Computed values

Q: What does r2SCAN+D3(BJ) give for SSbScSeTe (space group Cm)?
A: The computed energy gap is 0.81 eV.

Task: estimate the LDA result for rocksaline MgMoN2.
Answer: computed energy gap 0.74 eV

Q: What does HISS give for As2B5N2Sb (space group R3m)?
A: The computed energy gap is 0.00 eV.

Task: estimate the HSE result for HfSnS4 (space group I-4).
Answer: computed energy gap 2.55 eV

Q: What does SOGGA11-X give for 2H-SiC (space group P63mc) (+1% uniaxial strain along [11-20], other dimensions held)?
A: The computed energy gap is 5.07 eV.
Measurements on unstrained SiC (2H, P63mc) find a band gap of 3.3 eV (298 K, indirect, approximate).

Q: What does LDA give for HfIn3Ti6V2 (space group Cmmm)?
A: The computed energy gap is 0.00 eV.

Q: What does GGA-PBEsol give for ordered In0.2Ga0.6Al0.2As (space group R3m) (remark: doubtful: the gap is so narrow that the bands may be crossed or inverted)?
A: The computed energy gap is 0.04 eV.

Q: What does HSE give for AgNS3 (space group R3m)?
A: The computed energy gap is 0.00 eV.

Q: What does HSE give for Bi2CaHfO6 (space group R3) (6 GPa)?
A: The computed energy gap is 4.19 eV.

Q: What does HSE give for AsGa2InP2 (space group I-4m2) (biaxial ε_∥ = +2.4%, (001) plane)?
A: The computed energy gap is 1.33 eV.

Task: estimate the HISS result for Rh3Ni2 (space group C2/m).
Answer: computed energy gap 0.00 eV

Q: What does HSE give for AlNaSe2 (space group I-42d)?
A: The computed energy gap is 3.68 eV.

Q: What does revPBE0 give for Cd4SeTe5Zn2 (space group P3m1)?
A: The computed energy gap is 2.03 eV.

Q: What does GGA-PBEsol give for HfMoTaW (space group Cmm2) (fixed TiTaWMo cell)?
A: The computed energy gap is 0.00 eV.

Q: What does HISS give for CdPbSe4Sn2 (space group P2/m) (biaxial ε_∥ = -0.8%, (001) plane)?
A: The computed energy gap is 0.00 eV.

Task: estimate the r2SCAN+SOC result for ordered Cd0.75Hg0.25Te (space group R3m) (0.5 GPa).
Answer: computed energy gap 0.31 eV
Measurements on Cd0.75Hg0.25Te (alloy, F-43m) find an optical gap of 1.15 eV (film, electrodeposited as x = 0.72, annealed at 300 C with Hg loss, optical absorption).